Simulation summary

compound & symmetry & method & result \\
\hline
Hf2CuBi & No. 11 & r²SCAN & resistivity times mean free path along worst axis 53.1 ×10⁻¹⁶ Ω m² \\
Y2O2(SeO4) & No. 142 & HSE06 & theoretical least direct gap 4.82 eV; theoretical band gap with spin-orbit coupling 4.75 eV \\
LaY12Co6 & Im-3 & r²SCAN & density 5.32 g/cm³ \\
Ag2Au2Zn7 & C2/m & r²SCAN & permittivity at 633 nm (ε1) -20; permittivity at 633 nm (ε2) 18 \\
Sr2CaPdPt8 & No. 166 & r²SCAN & states at the Fermi level 0.64 per eV per atom \\
CaCu2Si & No. 160 & HSE06 & theoretical band gap 0.00 eV \\
Y2BrCl2 & No. 12 & r2SCAN+rVV10 & gap slope with pressure -24.3 meV/GPa; theoretical gap slope with log volume 0.87 eV; theoretical least direct gap slope with log volume 0.42 eV; hydrostatic bulk modulus 35.7 GPa \\
AgPbScF6 & No. 163 & r²SCAN & energy of formation -2.97 eV/atom \\
CuRhS2 & No. 160 & r²SCAN & energy above hull 43 meV/atom; cohesive energy 4.27 eV/atom; density 5.92 g/cm³ \\
La4MgAl2 & No. 166 & r²SCAN & mean Bader charge (La) 0.87 e; mean Bader charge (Mg) 0.46 e; mean Bader charge (Al) -1.98 e \\
C11H14BrNO2 & No. 2 & r2SCAN+rVV10 & quadrupole coupling size (Br) 547 MHz; highest NQR line (Br) 274 MHz \\
C24H20I8N2 & P-1 & r2SCAN+rVV10 & field gradient Vzz (N) -2.63 ×10²¹ V/m²; field gradient's asymmetry (N) 0.24; quadrupole coupling size (N) 1.30 MHz; highest NQR line (N) 1.05 MHz \\